Computed values

Cd8S6TeSe (space group Pm), on the lattice of Hg8S6TeSe
functional: r²SCAN
hole effective mass (harmonic mean over directions): 0.380 m₀
median optical transition energy: 5.557 eV